Simulation summary

1. CsTi2Cl7 [P2/c]: r²SCAN+U+rVV10 absolute value of the nuclear quadrupole coupling constant of titanium 33.2 MHz, highest nuclear quadrupole resonance frequency of titanium 7.11 MHz
2. hexagonal GaZr₄N₂S [P6̄m2]: r²SCAN absolute value of the nuclear quadrupole coupling constant of nitrogen 0.036 MHz, highest nuclear quadrupole resonance frequency of nitrogen 0.027 MHz, main component Vzz of the EFG tensor at S 4.06 ×10²¹ V/m², S quadrupolar asymmetry parameter ηQ 0.00, absolute value of the nuclear quadrupole coupling constant of sulfur 6.82 MHz, highest nuclear quadrupole resonance frequency of sulfur 3.41 MHz
3. monoclinic LiCr₂P₃O₁₀ [P2₁/m]: r²SCAN+U absolute value of the nuclear quadrupole coupling constant of chromium 20.4 MHz, highest nuclear quadrupole resonance frequency of chromium 10.3 MHz
4. monoclinic Ba-Pd-Cu compound Ba₂PdCu [P2₁/m]: r²SCAN absolute value of the nuclear quadrupole coupling constant of copper 25.7 MHz, highest nuclear quadrupole resonance frequency of copper 13.8 MHz
5. monoclinic C₁₇H₁₃NO₄Ti [P2₁]: r²SCAN+rVV10 absolute value of the nuclear quadrupole coupling constant of titanium 13.5 MHz, highest nuclear quadrupole resonance frequency of titanium 2.86 MHz
6. orthorhombic LuFe₄Ge₂ (lutetium iron germanide) [Pnnm]: r²SCAN absolute value of the nuclear quadrupole coupling constant of germanium 11.1 MHz, highest nuclear quadrupole resonance frequency of germanium 1.79 MHz
7. monoclinic TiMoGe₄ (titanium molybdenum germanide) [C2/m]: r²SCAN absolute value of the nuclear quadrupole coupling constant of molybdenum 1.03 MHz, highest nuclear quadrupole resonance frequency of molybdenum 0.304 MHz
8. orthorhombic RbLiNpTe₃ (rubidium lithium neptunium telluride) [Cmcm]: r²SCAN+rVV10 absolute value of the nuclear quadrupole coupling constant of lithium 0.036 MHz, highest nuclear quadrupole resonance frequency of lithium 0.020 MHz
9. hexagonal Gd-Mg-In compound GdMgIn [P6̄2m]: r²SCAN absolute value of the nuclear quadrupole coupling constant of magnesium 1.18 MHz, highest nuclear quadrupole resonance frequency of magnesium 0.316 MHz
10. LaB2C2 [I4/mcm]: r²SCAN absolute value of the nuclear quadrupole coupling constant of boron 1.48 MHz, highest nuclear quadrupole resonance frequency of boron 0.745 MHz, main component Vzz of the EFG tensor at C 2.12 ×10²¹ V/m², C quadrupolar asymmetry parameter ηQ 0.06
11. beta-BeO: r²SCAN absolute value of the nuclear quadrupole coupling constant of oxygen 0.619 MHz, highest nuclear quadrupole resonance frequency of oxygen 0.170 MHz
12. triclinic C₁₆H₈Cl₂N₂O₂S₂ [P1̄]: r²SCAN+rVV10 absolute value of the nuclear quadrupole coupling constant of nitrogen 2.98 MHz, highest nuclear quadrupole resonance frequency of nitrogen 2.62 MHz, main component Vzz of the EFG tensor at S -19.7 ×10²¹ V/m², S quadrupolar asymmetry parameter ηQ 0.99, absolute value of the nuclear quadrupole coupling constant of sulfur 33.0 MHz, highest nuclear quadrupole resonance frequency of sulfur 19.0 MHz